DFT results

- shorted capacitor of monoclinic (P21/c) Hf0.5Zr0.5O2 (001) between Ti-ended TiN(111) electrodes, 8 cation planes thick, ordered alloy, clamped to the polar phase's lattice, twofold axis a along the polar phase's long axis, rock-salt TiN strained to fit the film, abrupt single-domain model, at the wider of its two interfaces: r2SCAN+rVV10 (remark: not checked against measurements; the film reconstructed here) areal density of contacts from the film's O to the electrode's Ti 22.7 per nm², shortest length of contacts from the film's O to the electrode's Ti 1.99 Å, mean length of contacts from the film's O to the electrode's Ti 2.15 Å, areal density of contacts from the film's Hf to the electrode's Ti 12.6 per nm², shortest length of contacts from the film's Hf to the electrode's Ti 2.95 Å, mean length of contacts from the film's Hf to the electrode's Ti 3.25 Å